Computed values

a-Ga-Zn-O (cation ratio Ga:Zn = 1:5), Zn atom (with a share of the trapped electrons; neighbours O at 2.02, 2.05 and 2.19 Å; nearest metal Zn at 2.45 Å; 3.25 Å from the defect) at an O vacancy holding one H (charge -1; as H on metal; the missing O was bonded to 2 Ga and 1 Zn; nearest metals Ga at 1.6 Å, Zn at 2.0 Å, Ga at 2.9 Å, Zn at 3.0 Å and Zn at 3.3 Å) | r2SCAN (remark: such values missed their lab check; a learned potential made the glass; metals trap two of the electrons, and in HSE06 such forms are almost never as stable as charge +1) | quadrupole coupling C_Q of ⁶⁷Zn: 20.5 MHz | field-gradient asymmetry η: 0.80
wurtzite ZnO with Mn on 33.3% of the cation sites, stress-free, one quasi-random Zn32Mn16O48 cell, uniform polarization reversal through the layered hexagonal structure | LDA (remark: not checked against measurements; an electronic state is unsure; a structure has almost no gap, so the k-mesh may be too coarse) | switching barrier: 91.2 meV per formula unit | energy of the reversed state relative to the start, with the dopants left in place: 0.2 meV per formula unit
monoclinic ZrO2(-111) hydroxylated to 4.5 bridged OH groups/nm², surface Zr atom (bonded to 7 O and H; 1.2 Å below the adsorbate-free surface's top heavy atom) beside intact adsorbed SiH2(NHtBu)2, surface coverage 0.75 nm⁻² | r2SCAN ΔSCF on r2SCAN+rVV10 geometries (remark: its lab check passed, but had no case like this; its calibration, in a metal, may not carry over; a bond of the surface opens; less sure for a transition metal in a compound) | core-level Zr 3d5/2 binding energy (from the vacuum level of the adsorbate-free surface, calibrated to one measured line): 186.44 eV
alpha-alumina, carbon-gallium pair (C(O)–Ga(Al)), charge +1, spin 1/2, about C1 symmetry, nucleus: Ga with 5 O at 1.89 to 2.11 Å and 1 C at 2.01 Å, part of the defect, 2.01 Å from the atom with the most spin | r2SCAN on HSE06 geometries (remark: this charge is never the stable one; the isotropic part lacks core polarization; in a test radical the isotropic part was over 25% off the all-electron value) | isotropic ⁶⁹Ga hyperfine coupling a: 134 MHz | axial ⁶⁹Ga hyperfine coupling b (A∥ = a + 2b): 16.2 MHz